Computed values

Q: What does r2SCAN-D4//PBE0-D3(BJ) give for the gas-phase reaction [MoCl4]2 → 2 MoCl4 (remark: not checked against measurements; a ground state's spin is unsure)?
A: The dissociation enthalpy at 298 K is 39.1 kJ mol⁻¹.

Task: estimate the r2SCAN-D4//PBE0-D3(BJ) result for the gas-phase reaction [GaH2(OiPr)]2 → 2 GaH2(OiPr) (remark: not checked against measurements).
Answer: dissociation enthalpy at 298 K 195.0 kJ mol⁻¹

Q: What does ωB97M(2)//PBE0-D3(BJ) give for the gas-phase reaction [GaH2Et]2 → 2 GaH2Et (remark: not checked against measurements)?
A: The dissociation enthalpy at 298 K is 105.8 kJ mol⁻¹.

Q: What does ωB97M(2)//PBE0-D3(BJ) give for the gas-phase reaction [BMe3]2 → 2 BMe3 (remark: not checked against measurements; the dimer is a loose pair)?
A: The dissociation enthalpy at 298 K is 5.6 kJ mol⁻¹.